Q: What does r²SCAN give for the tantalum cobalt boride Ta3Co4B7 [Cmcm]?
A: The enthalpy of formation is -0.57 eV/atom.

Q: What does r²SCAN give for the Sc-Pt-Cu compound Sc2Pt3Cu3 [Pmmm]?
A: The enthalpy of formation is -0.73 eV/atom.

Q: What does r²SCAN give for Hf2AgZn6 [P6/mmm]?
A: The enthalpy of formation is -0.17 eV/atom.

Q: What does r2SCAN+rVV10 give for the mercury scandium technetium oxide HgScTc2O8 [P-3m1]?
A: The enthalpy of formation is -1.78 eV/atom.